Task: estimate the hybrid DFT (HSE06) result for N-site C in trimanganese dinitride (Mn3N2) (P4/mmm) (on 1 of 16 sublattice sites).
Answer: total spin moment m_s of the cell 0.253 μ_B and maximum spin magnetic moment on a single atom 3.829 μ_B

Task: estimate the hybrid DFT (HSE06) result for a (100) slab of CsTl2NbTe4 (I-42m) (d_slab = 12.3 Å).
Answer: ionization potential (IP) 5.5 eV

Q: What does DFT (PBEsol) give for a (100) slab of KNaSmNbO5 (P4/nmm) (d_slab = 8.5 Å)?
A: The maximum spin magnetic moment on a single atom is 4.994 μ_B.

Task: estimate the DFT (r2SCAN) result for KNa2P (Pmmn).
Answer: a 4.924 Å, lattice constant b 6.468 Å and c-axis length 7.026 Å

Task: estimate the optB88-vdW result for SrRhGa (P4/nmm).
Answer: density of electronic states g(E) within roughly 0.2 eV on either side of the Fermi level 0.280 states/eV per atom

Q: What does DFT (PBEsol) give for Zn11CdS2Se10 (P1) (near configuration) (remark: doubtful: the reference from which the result counts may be unsound)?
A: The energy of the pair relative to the two isolated defects is -0.034 eV.

Q: What does DFT (LDA) give for Na substituting for Ba (12-fold site) in Ba3Ti4O9 (R-3m) (1 in 6) (remark: doubtful: it includes the strain energy of another functional's geometry)?
A: The ΔE_sub is 1.9 eV.

Task: estimate the HSE12 result for a (010) slab of Li3AlGa2O6 (Cm) (d_slab = 4.6 Å).
Answer: calculated band gap E_g 4.4 eV

Q: What does optB88-vdW give for Zr4IrPt7Ag4 (C2) (two solute atoms far from each other) (remark: doubtful: it includes the strain energy of another functional's geometry)?
A: The energy of the pair relative to the two isolated defects is 0.028 eV.

Task: estimate the DFT (LDA) result for Mg2Pd3Sn2 (R3m).
Answer: density of electronic states g(E) within roughly 0.4 eV on either side of the Fermi level 0.382 states/eV per atom

Q: What does DFT (PBEsol) give for Mg5CuZn4 (P4/mmm)?
A: The density of electronic states g(E) within roughly 0.4 eV on either side of the Fermi level is 0.293 states/eV per atom.

Q: What does hybrid DFT (HSE06) give for ordered ZnS0.4Se0.2Te0.4 (R3m)?
A: The formation energy from the elements is -0.7 eV per atom.

Task: estimate the r2SCAN+rVV10 result for CoSbS3 (C2/m).
Answer: atomic volume 20 Å³ per atom

Q: What does SevenNet-l3i5 (machine-learned potential) give for a neutral O-site vacancy (site 1 of 9) in La5LuO9 (P3m1) (45-atom cell, chemical potentials of the pure elements)?
A: The formation energy is 5.8 eV.

Q: What does r2SCAN+rVV10 give for a neutral Sb antisite on the As site (site 3 of 7) in ordered Ga0.875Al0.125As0.875Sb0.125 (R3m) (48-atom cell, chemical potentials of the pure elements) (remark: doubtful: it includes the strain energy of another functional's geometry)?
A: The formation energy is 0.8 eV.

Q: What does r2SCAN+SOC give for a (110) slab of Nb2WMo6 (C2/m) (d_slab = 8.4 Å) (remark: doubtful: it includes the strain energy of another functional's geometry)?
A: The surface energy σ is 3.3 J/m².

Q: What does hybrid DFT (HSE06) give for V4CuAgGa2 (Pm)?
A: The formation energy from the elements is -0.1 eV per atom.

Task: estimate the HISS result for a (010) slab of LuSeO3Cl (Pnma) (d_slab = 6.8 Å).
Answer: ionization potential (IP) 8.9 eV

Q: What does PET-MAD-S 1.6 (machine-learned potential) give for K4HfTi3S8 (R-3m)?
A: The atomic volume is 21 Å³ per atom.

Q: What does hybrid DFT (HSE06) give for the (100) surface of InMnF3 (Ama2) (6.1 Å film) (remark: not the ground state)?
A: The surface energy σ is 0.2 J/m².

Q: What does r2SCAN-L give for a neutral Ba-site vacancy (site 1 of 2) in Ba3Nb2TiO9 (P-3m1) (30-atom cell, chemical potentials of the pure elements) (remark: doubtful: it includes the strain energy of another functional's geometry)?
A: The formation energy is 3.6 eV.

Q: What does DFT (r2SCAN) give for a (110) slab of MgHf3Pt2 (Pmc21) (d_slab = 7.8 Å)?
A: The surface energy σ is 2.0 J/m².

Q: What does AM05 give for Pb-site Bi (7-fold site) in Pb3Zr2TiO9 (Cm) (on 1 of 9 sublattice sites) (remark: doubtful: it includes the strain energy of another functional's geometry)?
A: The ΔE_sub is 1.6 eV.

Q: What does hybrid DFT (HSE06) give for Hg substituting for Al (next to 3 Al and 8 Cu) in η2-AlCu (C2/m) (20% Hg)?
A: The density of electronic states g(E) within roughly 0.4 eV on either side of the Fermi level is 0.201 states/eV per atom.

Task: estimate the DFT (PBEsol) result for the (100) surface of Ti3PdAl2 (Cmmm) (7.6 Å film).
Answer: density of electronic states g(E) within roughly 0.2 eV on either side of the Fermi level 1.233 states/eV per atom

Task: estimate the DFT (PBEsol) result for Nb-site Sn (site 1 of 4) in ordered Ta0.5Nb0.5N (P3m1) (25% Sn doping).
Answer: density of electronic states g(E) within roughly 0.4 eV on either side of the Fermi level 0.340 states/eV per atom

Task: estimate the hybrid DFT (HSE06) result for a (110) slab of magnesium germanium nitride (MgGeN2) (I-42d) (d_slab = 6.6 Å).
Answer: ionization potential (IP) 6.0 eV

Q: What does DFT (PBEsol) give for a (0001)-oriented slab of Mn2Ga2Sn (~15 Å thick, indexed on the ordered crystal's axes)?
A: The density of electronic states g(E) within roughly 0.2 eV on either side of the Fermi level is 0.672 states/eV per atom, the spin polarisation near the Fermi level is -33.83 % and the maximum spin magnetic moment on a single atom is 2.549 μ_B.

Task: estimate the r2SCAN+rVV10 result for Co-site Ni (next to 4 Co, 4 Ru and 4 Ta) in Ta2Ru3Co3 (P4mm) (on 1 of 12 sublattice sites).
Answer: ΔE_sub -0.5 eV

Q: What does LC-ωPBE give for Pb-site Ge (site 3 of 3) in Pb3Sn2S4Se (C2) (on 1 of 15 sublattice sites)?
A: The calculated HOMO-LUMO gap is 4.789 eV.

Q: What does DFT (PBEsol) give for Cr3C2 (Cmcm)?
A: The density of electronic states g(E) within roughly 0.4 eV on either side of the Fermi level is 0.754 states/eV per atom.

Task: estimate the hybrid DFT (HSE06) result for Ti substituting for Zr (site 2 of 3) in HfZrC2 (P3m1) (1 in 9).
Answer: density of electronic states g(E) within roughly 0.4 eV on either side of the Fermi level 0.105 states/eV per atom